ZrPd2Sb (space group P63/mmc), As substituting for Sb (As_Sb), 1 in 8
functional: HSE12s
DOS near E_F (about ±0.4 eV): 0.437 states/eV per atom

L12 PdCu3, Li substituting for Cu (Li_Cu), 4.17% Li
functional: DFT-PBEsol
DOS near E_F (about ±0.4 eV): 0.389 states/eV per atom

Zr3AlC2 MAX phase (space group P63/mmc), Sn substituting for Zr (6-fold site), 1 in 18
functional: r2SCAN+SOC
DOS near E_F (about ±0.4 eV): 0.277 states/eV per atom

Ti2As (space group P31m), Ta substituting for Ti (Ta_Ti) (11-fold site), 1 in 18
functional: DFT-r2SCAN
DOS near E_F (about ±0.4 eV): 0.835 states/eV per atom

NaCl-type gallium telluride
functional: DFT (LDA)
remark: doubtful
DOS near E_F (about ±0.4 eV): 0.471 states/eV per atom

Ti3Zn2N (space group P4132)
functional: DFT-r2SCAN
DOS near E_F (about ±0.4 eV): 0.883 states/eV per atom

Zr2Pt9Sn (space group P4/mmm), Cu substituting for Pt (site 2 of 4), 1 in 18
functional: DFT-HSE06
DOS near E_F (about ±0.4 eV): 0.168 states/eV per atom

TaPbS2 (space group Cmcm)
functional: rev-vdW-DF2
DOS near E_F (about ±0.4 eV): 0.344 states/eV per atom

Ba2GaSi3 (space group Fmmm), neutral Ga self-interstitial (Ga_i), 24-atom cell
functional: DFT-r2SCAN
DOS near E_F (about ±0.4 eV): 0.489 states/eV per atom

Ti2SbS (space group R3m)
functional: DFT (LDA)
DOS near E_F (about ±0.4 eV): 0.694 states/eV per atom

Mg3Au2In (space group Pmc21), Sn substituting for In, 1 in 4
functional: vdW-DF2
DOS near E_F (about ±0.4 eV): 0.300 states/eV per atom

diamond-cubic germanium (space group Fd-3m), substitutional Pt dopant (Pt_Ge), 1 in 32
functional: DFT-PBEsol
DOS near E_F (about ±0.4 eV): 0.187 states/eV per atom

Hf2Pd3In (space group P-3m1)
functional: DFT-r2SCAN
DOS near E_F (about ±0.4 eV): 0.570 states/eV per atom

AuSb4Te7 (space group P-3m1), Bi substituting for Sb (site 2 of 2), 1 in 12
functional: rVV10
DOS near E_F (about ±0.4 eV): 0.412 states/eV per atom

Sr2Au4AgGa3 (space group C222), neutral Ag-on-Au antisite defect (Ag_Au) (site 1 of 3), 30-atom cell
functional: DFT-PBEsol
DOS near E_F (about ±0.4 eV): 0.428 states/eV per atom

Ni3Ge2 (space group P2/c), As substituting for Ge (As_Ge) (6-fold site), 1 in 12
functional: optB88-vdW
DOS near E_F (about ±0.4 eV): 0.508 states/eV per atom

La6CoTe2 (space group P31m)
functional: DFT-r2SCAN
DOS near E_F (about ±0.4 eV): 1.038 states/eV per atom

Hf6GaBi2 (space group P-62m)
functional: DFT-HSE06
DOS near E_F (about ±0.4 eV): 0.276 states/eV per atom
isotropic shear modulus μ (Hill approximation): 60.92 GPa
Young's modulus E in the Hill approximation: 155.3 GPa
elastic tensor component C11: 207.2 GPa
elastic tensor component C12: 85.48 GPa
elastic tensor component C13: 74.65 GPa

CoNi3Al4 (space group Pmmm), Ag substituting for Ni (site 1 of 2), 16.7% Ag
functional: DFT-PBEsol
DOS near E_F (about ±0.4 eV): 0.465 states/eV per atom
spin polarization around the Fermi energy: -0.12 %
net μ_spin per cell: 0.392 μB
maximum local spin moment: 0.227 μB

LaGe5 (space group Immm), Al substituting for Ge (Al_Ge) (10-fold site), 1 in 20
functional: DFT-r2SCAN
DOS near E_F (about ±0.4 eV): 0.392 states/eV per atom

PtAuGa2 (space group P-3m1), neutral Pt vacancy (V_Pt), 36-atom cell
functional: DFT-HSE06
DOS near E_F (about ±0.4 eV): 0.320 states/eV per atom

Hf5In3 (space group Cmmm)
functional: DFT-r2SCAN
DOS near E_F (about ±0.4 eV): 0.750 states/eV per atom

TaNb3C2 (space group Pmn21), neutral C vacancy (V_C) (next to 4 Nb and 2 Ta), 24-atom cell
functional: DFT-r2SCAN
DOS near E_F (about ±0.4 eV): 0.479 states/eV per atom

CaPt7Sb2P2 (space group I4/mmm), neutral P vacancy (V_P), 24-atom cell
functional: HSE03
remark: doubtful: the average over energy may be far from the value at the Fermi level itself, and can even change the other way
DOS near E_F (about ±0.4 eV): 0.272 states/eV per atom